First-principles data

[r2SCAN] Ti3InN2 (P63/mmc, no. 194): electronic DOS in a window of about ±0.4 eV centered on the Fermi energy = 0.510 states/eV per atom